According to r2SCAN+rVV10, a surface Pd atom (bonded to 9 Pd, and to C of the adsorbate; 0.2 Å above the adsorbate-free surface's top heavy atom; one of 2 alike) beside reacted AlEt3 (split into C2H5Al (on Pd) and 2 × C2H5 (on Pd)) on bare Pd(111) (coverage 0.95 per nm²) (remark: other products may be lower) has a shortest bond length Pd-Pd of 2.74 Å, a longest bond length Pd-Pd of 2.90 Å and a bond length Pd-C (to the adsorbate) of 2.05 Å.